Calculated properties

RPBE ΔSCF on r2SCAN+rVV10 geometries gives a Ru atom (bonded to 8 C) of intact adsorbed RuCpEt(CO)2 on pristine ruthenium (0001) substrate (surface coverage 0.99 nm⁻²) (remark: its lab check passed, but had no case like this; at best metastable, as a reacted form is lower; less sure for a transition metal in a compound) an E_B(Ru 3d5/2) (E_F = 0, calibrated to one experimental line) of 280.58 eV and a Ru 3d5/2 binding energy shift relative to the substrate peak of 0.59 eV. PBEsol ΔSCF on r2SCAN+rVV10 geometries gives a surface Ru atom (bonded to 6 Al and 4 Ru, and to F of the adsorbate; level with the adsorbate-free surface's top heavy atom) beside intact adsorbed TiF4 on clean RuAl(110) (surface coverage 1.00 nm⁻²) (remark: its lab check passed, but had no case like this; its calibration, in a metal, may not carry over) an E_B(Ru 3d5/2) (E_F = 0, calibrated to one experimental line) of 278.72 eV.